First-principles data

wurtzite-structure AlN containing 16.7 at.% calcium and 16.7 at.% zirconium relative to total cations, unstressed single-domain crystal, disorder represented by a single Al₃₂Ca₈Zr₈N₄₈ quasirandom cell; r2SCAN+rVV10 (remark: not checked against measurements); stiffness matrix element C11: 267 GPa; stiffness matrix element C12: 132 GPa; stiffness matrix element C13: 116 GPa; stiffness matrix element C33: 220 GPa; stiffness matrix element C44: 80 GPa
amorphous InGaZnO4 of low density (5.24 g/cm³), In atom (neighbours O at 2.11, 2.16, 2.19 and 2.29 Å; H at 1.77 Å; nearest metal Zn at 3.12 Å; 1.77 Å from the defect) at interstitial H (charge -1; as H on metal; nearest metals In at 1.8 Å, In at 2.9 Å, Zn at 3.3 Å, In at 3.4 Å and Zn at 3.5 Å); LAK ΔSCF on r2SCAN geometries (remark: not checked against measurements; a learned potential made the glass; usually not the lowest form at this charge; without the cell's charged background, about 0.2 eV higher per unit of positive charge); In 3d core-level binding energy shift relative to the In average in the defect-free film: -0.23 eV
asymmetric 48.9° grain boundary (1 -4 0)/(-10 -2 7) (Σ51) in L12 Zr3Al; LAK + Landauer transport (remark: the same calculation in r2SCAN missed its lab check on pure metals' clean boundaries; may depend on the cell's size); resistance-area product: 3.12 fΩ m²; 1 − T̄ for electrons incident from the (1 4̄ 0) grain (T̄ = mean transmission probability): 62.5 %; 1 − T̄ for electrons incident from the (1̄0 2̄ 7) grain (T̄ = mean transmission probability): 61.6 %; Landauer conductance divided by cross-sectional area: 0.1989 ×10¹⁵ S/m²
Au₂InGa₂ intermetallic (P6₃/mmc, hexagonal), (0001) surface orientation, [112̄0] transport direction, no grain boundaries, purely diffuse surface scattering; r2SCAN + a Boltzmann size-effect model (remark: not checked against measurements; its bulk resistivity comes from a calculation that missed its lab check); resistivity of a 5 nm wide square wire at 295 K: 28.7 μΩ-cm; resistivity of a 10 nm wide square wire at 295 K: 19.0 μΩ-cm; resistivity of a 20 nm wide square wire at 295 K: 14.1 μΩ-cm
Ru(EtCp)2 adsorbed on Ru(0001) precovered with 5.0 O per nm², A = 1.59 nm²; rev-vdW-DF2; shortest C-Ru distance (adsorbate C, surface Ru): 2.30 angstrom; shortest H-Ru distance (adsorbate H, surface Ru): 1.94 angstrom; max. C-C bond length (adsorbate): 1.53 angstrom; r_max(Ru–C), adsorbate-internal bonds: 2.23 angstrom; C–H bond distance in the adsorbate: 1.16 angstrom
amorphous SiO₂ with 4.1×10¹⁴ OH/cm², MoO2Br2 adsorbed on a full inhibitor layer of acetic acid (bound by AcOH + OH* → C2H3O2* + H2O; 3.4 per nm²), less one molecule per cell,, lateral cell area 1.45 nm², under 10 Pa of gas; transition-state theory on r2SCAN+rVV10 (remark: not checked against measurements; one patch of a glass that a learned potential made; the slab has a lower form; with estimated vibrations); log10 of the equilibrium fractional coverage by the intact molecule at 400 °C, ignoring reactions: -7.4
SiH₃(NiPr₂)/Si(100) adsorption system, bare p(2×2) substrate with buckled dimers, adsorbed without dissociation, 0.85/nm²; r2SCAN+rVV10 (remark: this method missed its lab check; at best metastable, as a reacted form is lower in r2SCAN+rVV10); adsorbate binding energy Eb (more negative = stronger binding): -1.16 eV
Cd-substituted wurtzite ZnO (4.17% cation-site substitution), zero external stress, single Zn₄₆Cd₂O₄₈ SQS cell, lowest-lying free (unconstrained) switching path found, 48-f.u. cell; HSE06 on r2SCAN+rVV10 geometries; calculated bandgap energy (at the transition state): 2.47 eV
S interstitial defect inside an unsupported 2H-WS₂ monolayer with 4% in-plane biaxial tensile strain; r2SCAN+rVV10+SOC (remark: the same atoms are lower as another defect; such values missed their lab check); (0/+1) level relative to the valence band maximum: -0.17 eV; donor ionization energy (0/+1): 1.16 eV; charge-state transition energy E(+1/0) on the absolute vacuum scale: -5.85 eV
amorphous Al2O3 with 7.2 OH per nm², reaction O-H* + MoO2Cl2 → O-MoO2Cl* + HCl at a full inhibitor layer of CF3C2H4SH (bound by CF3C2H4SH + OH* → C3H4SF3* + H2O; 2.7 per nm²), less one molecule per cell,, 1.11 nm² cell, gas at 10 Pa; transition-state theory on rev-vdW-DF2//r2SCAN+rVV10 (remark: not checked against measurements; from a constrained structure, not a true saddle; one patch of a glass that a learned potential made; the slab has a lower form; with estimated vibrations); log10(r_net / s⁻¹) per site at 250 °C, competing reactions neglected: -2.0; log10(r_net / s⁻¹) per site at 400 °C, competing reactions neglected: -1.6; log10(r_net / s⁻¹) per site at 550 °C, competing reactions neglected: -1.3
the reaction AlHCl2* → AlHCl* + Cl* on Ir(111); harmonic transition-state theory on rev-vdW-DF2 (remark: this method missed its lab check on barriers); common logarithm of the reaction probability per molecule striking the surface from the gas at 300 °C: 0.0
oxidative attack of HOCl on the Si–Si bond of SiH₂(SiH₃)–SiH₃ (a cluster representing silicon) in water, +3 explicit H2O, 1 M etchant, 1-step oxidation; ωB97M-V/C-PCM//B3LYP-D4 (remark: this method missed its lab check); overall free-energy barrier ΔG‡ (25 °C, largest climb from the reactants or any earlier minimum): 124.2 kJ/mol; log10 of the pseudo-first-order Eyring rate constant per bond in s⁻¹ at 25 °C and 1 mol/L etchant: -9.0
aqueous cleavage of the Hf-O bond of Hf(OH)3-OSi(OH)3 (a cluster model of a silicate of Hf) by acid hydrolysis with H3O⁺, 1 M etchant, +3 explicit H2O, hydrolytic cleavage; r2SCAN-D4/SMD//B3LYP-D4 (remark: this method missed its lab check; the metal has fewer neighbors than in many solids, so may react far more easily than its film; the metal may hold too few waters; ωB97M-V's barriers on metals are below measured ones; forms with a further bridge, which can be much lower, were left out); overall free-energy barrier ΔG‡ (25 °C, largest climb from the reactants or any earlier minimum): 59.3 kJ/mol; log10 of the pseudo-first-order Eyring rate constant per bond in s⁻¹ at 25 °C and 1 mol/L etchant: 2.4
Tc + Tl system (two neutral atoms in free space), lowest-energy state found, classical scattering from the repulsive branch, as a function of c.m. collision energy; scalar-relativistic LDA (remark: not checked against measurements); transport cross section at 100 eV: 5.53 Å²; transport cross section at 300 eV: 3.57 Å²; transport cross section at 1000 eV: 2.07 Å²; transport cross section at 3000 eV: 1.17 Å²
hydroxylated monoclinic ZrO2(-111), with 4.5 bridging OH per nm², C atom (in C7H11HfN; bonded to H, 2 C and Hf; one of 5 alike) of the adsorbed product of the step O-H* + O-Hf(C5H5)(NMe2)2* → (O)2Hf(C5H5)(NMe2)* + HNMe2 (earlier: HfCp(NMe2)3 binds at O-H and loses NMe2 as HNMe2), coverage 0.75 per nm²; HSE06 ΔSCF on r2SCAN+rVV10 geometries (remark: not checked against measurements; the product may have lower forms); C 1s chemical shift ΔEb against C with H, 2 C and Hf neighbours in HfCp(NMe2)3 vapour: -0.40 eV
ligand-exchange pathway from SiH(CH₃)₃ + BH₃ to SiH₂(CH₃)₂ + BH₂CH₃ in the gas phase; ωB97X-D3(BJ); change in entropy from reactants to products at 298 K and 1 bar: 25.6 J/(mol K); ΔZPE of reaction: 2.2 kJ/mol